Calculated properties

PET-OMAD-S (machine-learned potential) predicts that NiRu3Y2 (R-3m, rhombohedral) (+3% biaxial strain in the (11-20) plane) has an elastic strain energy of 12.42 meV atom⁻¹ and a half-trace of the in-plane stress tensor (compression negative) of 4.214 GPa.